TiNbCN [P4/mmm] was studied in PET-OMat-S (machine-learned potential), where its K0 equals 274 GPa. The (11-20) surface of delafossite PdCoO2 [R-3m] (4.2 Å film) was studied in GGA-PBEsol, where its mean NN distance equals 1.856 Å, its slab thickness between the outermost nuclei equals 2.758 Å and its shortest nearest-neighbor distance equals 1.814 Å. Within MACE-MPA-0 (machine-learned potential), Ni1 Ru1 Si2 [P2_1, monoclinic] is found to have a Voigt–Reuss–Hill shear modulus of 85.28 GPa, a Young's modulus (Voigt–Reuss–Hill average) of 223.9 GPa, a Hill-averaged Poisson ratio of 0.313, an isotropic aggregate VP of 6.517 km s⁻¹, a speed of sound (shear waves, polycrystal) of 3.403 km s⁻¹ and a Debye characteristic temperature from elastic data of 492.8 K. Measurements on PtSi (Pnma) find a work function of 4.97 eV. The (001) surface of orthorhombic PtSi [Pnma] (11.8 Å film) was studied in GGA-PBEsol, where its WF equals 4.8 eV. Within LDA, a sheet of BiSbTe3 [R3m] (2 layers) is found to have a computed bandgap energy of 0.4 eV. As measured, CdTe (F-43m) has a band gap of 1.44 eV (298 K). zinc-blende CdTe [F-43m, cubic] was studied in r2SCAN+D4, where its computed minimum direct band gap equals 1.289 eV. Within MACE-MPA-0 (machine-learned potential), the (100) surface of Hf3 O8 Si1 [Cmmm, orthorhombic] (9.9 Å film) is found to have a γ_surf of 1.1 J/m². The B_C defect (site 1 of 3) in C7 Si1 [P-42m, tetragonal] (under +0.8% of biaxial strain in the (001) plane, 1 in 28) was studied in LDA (remark: doubtful: it includes the strain energy of another functional's geometry), where its substitution energy E_sub equals 0.3 eV. Within GGA-PBEsol, the (11-20) surface of Cd1 Hg1 S5 Zn3 [R3m, rhombohedral] (5.9 Å film) is found to have an ionization energy of 5.9 eV. antifluorite Na2Se was studied in GGA-PBEsol, where its computed bandgap energy equals 2.0 eV. The (010) surface of TiSiO4 [Cmmm] (12.7 Å film) was studied in rSCAN, where its E_vac − E_CBM equals 6.7 eV. Li3Ga2AlS3O3 [P1] was studied in GGA-PBEsol, where its average distance from S to its 6 nearest neighbors equals 2.583 Å. Within GGA-PBE, the In_As× defect (next to 2 Al and 2 Ga) in Al1 As4 Ga1 In2 [Pmm2, orthorhombic] (32-atom cell, from the pure elements) (remark: doubtful: it includes the strain energy of another functional's geometry) is found to have a defect formation enthalpy ΔHf of 2.9 eV. The (11-20) surface of C2 Hf1 Si1 [R3m, rhombohedral] (9.8 Å film) was studied in PBE0@PBE, where its computed minimum direct band gap equals 2.405 eV. Within r²SCAN, the Y_Sc× defect (site 2 of 3) in N6 Sc5 Y1 [P2/m, monoclinic] (24-atom cell, from the pure elements) is found to have a defect formation enthalpy ΔHf of 0.9 eV. The (0001) surface of ilmenite-type LiNbO3 (4.7 Å film) was studied in optB88-vdW, where its ionization energy equals 6.8 eV.